First-principles data

amorphous HfO2 with 6.7 OH per nm², reaction O-H* + HfCl4 → O-HfCl3* + HCl at a full inhibitor layer of acetylacetone (enol) (bound by Hacac + OH* → C5H7O2* + H2O; 3.3 per nm²), 1.19 nm² cell by r2SCAN+rVV10 (remark: one patch of a glass that a learned potential made) -> qB(reacting Hf, TS) from Bader charge analysis 2.57 e, qB(reacting Cl, TS) from Bader charge analysis -0.73 e